First-principles data

With ωB97M-V/SMD//B3LYP-D4 with 12 explicit outer waters, we obtain for the complex formation step CH$_4$N$_2$O + [Ce(H$_2$O)$_8$]³⁺ ⇌ [Ce(CH$_4$N$_2$O)(H$_2$O)$_7$]³⁺ + H$_2$O in aqueous medium (ligand, in any protonation state: urea) (remark: this method missed its lab check; the method's mean absolute error on like measurements is 2.5 log units) a base-10 logarithm of the binding constant K at 25 °C of 1.9 and a standard Gibbs energy of reaction (Δ$_r$G°) at 25 °C of -10.9 kJ mol⁻¹.
With rev-vdW-DF2, we obtain for ε-TaN(10-11), N-terminated, with one N at 0.8 Å depth replaced by Hf (Hf does not stay on-site when relaxed) (remark: this method missed its lab check on pure metals; reference state: metastable, as a structure with a displaced host atom lies over 1 eV lower) a segregation energy ΔE$_{seg}$ referenced to a like site 4.8 Å beneath the surface (negative values favour this site) of -8.57 eV.
Calculations on the etch step *OH + *OH → *O + H2O(g) (H2O forming from OH and a neighbouring OH; once the site has reacted with 2 HBr) on bare NiO(100) (1.38 nm² cell) with rev-vdW-DF2//r2SCAN+rVV10 (remark: not checked against measurements; a higher saddle may lie on the way; includes a rearrangement after desorption; no Hubbard U; the initial surface may have a lower form) yield an E$_a$,overall (largest rise from any state to a later one, incl. desorption) of 0.83 eV.
Calculations on gaseous BiMe2 (name: dimethylbismuth) with binary-encounter-Bethe (BEB) theory on G0W0 levels//ωB97X-D3(BJ) (remark: not checked against measurements) yield a total electron-impact ionization cross section at 8 eV of 0.115 Å², a total electron-impact ionization cross section at 10 eV of 0.729 Å², a total electron-impact ionization cross section at 12 eV of 1.80 Å², a total electron-impact ionization cross section at 15 eV of 3.42 Å², a total electron-impact ionization cross section at 20 eV of 6.28 Å² and a total electron-impact ionization cross section at 30 eV of 9.86 Å².
With RPBE//rev-vdW-DF2, we obtain for CH$_2$* → CH* + H*, Al/Cu-terminated θ-CuAl$_2$(101) an activation energy from the adsorbed reactant of 1.21 eV.
Calculations on the Si(CH$_3$)$_3$(OH)* fragmentation step giving Si(CH$_3$)$_2$(OH)* + CH$_3$* on an W(110) slab with rev-vdW-DF2 yield a Si-C separation at the saddle point for the dissociating bond of 1.96 angstrom, an imaginary frequency of the transition state (magnitude, rigid slab) of 104 cm^-1, a total net Bader charge of the adsorbed species in the TS geometry of -0.31 e and a zero-point energy contribution to the forward activation barrier of -0.04 eV.
Calculations on a native In interstitial (In$_\text{i}$) in InP (indium(III) phosphide) (net spin moment: 1 μB for charge +2, 0 μB for charge +1) with HSE06 yield a mass-weighted structural difference ΔQ = (Σ m$_i$ ΔR_i²)^½ between charge states +2 and +1 of 1.65 amu^½ Å and a peak atomic displacement for the +2/+1 charge-state pair of 0.08 angstrom.
Calculations on the reaction TiCpCl* → Ti(Cp)* + Cl* on Si/Ti-terminated C54-TiSi2(131) (axes a < b < c) with harmonic transition-state theory on r2SCAN+rVV10//rev-vdW-DF2 (remark: the same calculation in rev-vdW-DF2 missed its lab check on barriers) yield a base-10 logarithm of the forward reaction rate constant in s⁻¹ at 200 °C of 0.9, a base-10 logarithm of the forward reaction rate constant in s⁻¹ at 300 °C of 3.0, a base-10 logarithm of the forward reaction rate constant in s⁻¹ at 400 °C of 4.5 and a log10 of the reverse reaction rate per site in s⁻¹ at unit coverages and 300 °C of 9.1.
With rev-vdW-DF2, we obtain for adsorbed COOH on Mo(110) with preadsorbed CO at 7.1 per nm² (1.12 nm² of surface per periodic cell) (remark: this method missed its lab check on clean surfaces) a formation energy w.r.t. H$_2$O(g) + CH$_4$(g) + H$_2$(g) of 0.65 eV and a change in adsorbate binding energy from the clean surface (positive = weakened, negative = strengthened) of 0.09 eV.
With r2SCAN+rVV10//rev-vdW-DF2, we obtain for the reaction CH3CH2I* → CH2CH2I* + H* on Ru(0001) precovered with 3.1 Me-amd per nm² (1.59 nm² cell, Me-amd: N,N'-dimethylacetamidinate) (remark: the same calculation in rev-vdW-DF2 missed its lab check on clean surfaces' barriers; any barrier to entering the layer is left out; only an estimate, as no saddle converged; a reactant or product has no intact minimum; further bonds break past the saddle) a transition-state energy referenced to the vapor-phase reactant of -0.14 eV.
Calculations on Si substituting for La adjacent to a native O interstitial (Si$_\text{La}$–O$_\text{i}$) in A-type lanthanum(III) oxide (charge +2, spin 1/2, about Cs symmetry, nucleus: O with 4 La at 2.34 to 2.41 Å and 1 O at 2.58 Å, 2.58 Å from the atom with the most spin) with r2SCAN on HSE06 geometries yield a C$_Q$(¹⁷O) of 0.30 MHz and a Voronoi spin population of the atom of 0.045 electrons.
Calculations on a native O interstitial (O$_\text{i}$) in HfO$_2$ (hafnium dioxide) (Pca2$_1$) (μ$_{tot}$(q = +2) = 0 μB, μ$_{tot}$(q = +1) = 1 μB, q = +2 in a metastable atomic configuration) with r2SCAN (remark: one charge is never the lowest (negative U); one vibration describes it poorly; one charge would lose its carrier to a band; such values missed their lab check) yield an effective vibrational energy ħΩ of the charge +2 state along the +2/+1 configuration coordinate of 38 meV, a dimensionless Huang–Rhys coupling constant S for the defect relaxing in charge state +1 from its charge +2 geometry of 160, an effective vibrational energy ħΩ of the charge +1 state along the +2/+1 configuration coordinate of 21 meV and a photoluminescence linewidth at 0 K for recombination of a conduction-band electron with the defect in charge state +2 of 1.02 eV.
Calculations on an O atom (bonded to 3 In and 1 Ga at 1.97 to 2.27 Å) in amorphous In-Ga oxide (In:Ga = 2:1) (defect-free, quenched sample 7) with r2SCAN (remark: such values missed their lab check; a learned potential made the glass) yield a ¹⁷O C_Q of 3.35 MHz and an EFG asymmetry parameter η of 0.38.
Calculations on model 2 of the a-HfO$_2$/a-SiO$_2$ interface with a nearby O vacancy and added N (in the amorphous HfO$_2$, 0.3 Å away from interface 1) with TASK (remark: one site in one model; a metastable level in HSE06; the glass itself may hold the carrier; the same calculation in HSE06 missed its lab check) yield an E$_t$ − E$_v$ (+2/+1), a-HfO$_2$ of 0.55 eV.
Calculations on an O atom (bonded to 2 In and 2 Zn; 3.38 Å from the defect) at an O vacancy (charge +2; the missing O was bonded to 3 In and 1 Ga; nearest metals In at 2.0 Å, In at 2.2 Å, Ga at 2.4 Å, In at 2.8 Å and Zn at 3.6 Å) in InGaZnO$_4$ (amorphous, low density, 4.75 g/cm³) with r2SCAN (remark: not checked against measurements; a learned potential made the glass; includes a lasting rearrangement of the glass; without the cell's charged background, about 0.2 eV higher per unit of positive charge; with the core hole its sign may differ) yield an initial-state ΔBE(O 1s) vs. the O mean in the defect-free film of 0.64 eV and a change in the atom's initial-state O 1s binding energy on introducing the defect of 0.12 eV.
Calculations on an In atom (bonded to 5 O; 2.63 Å from the defect) at an O vacancy with one H 2.1 Å away (charge -1; as H on metal; the missing O was bonded to 2 In and 2 Zn; the metals nearest to the vacant site are In at 1.4 Å, Zn at 2.2 Å, Zn at 2.6 Å, Zn at 2.7 Å and In at 2.7 Å) in amorphous 5:1:6 indium-gallium-zinc oxide with r2SCAN (remark: not checked against measurements; a learned potential made the glass; the structure isn't a minimum in HSE06; it may ionize in a larger cell; metals trap two of the electrons, and in HSE06 such forms are almost never as stable as charge +1; without the cell's charged background, about 0.2 eV higher per unit of positive charge; with the core hole its sign may differ) yield an initial-state ΔBE(In 1s) vs. the In mean in the defect-free film of 0.12 eV and a change in the atom's initial-state In 1s binding energy on introducing the defect of 0.16 eV.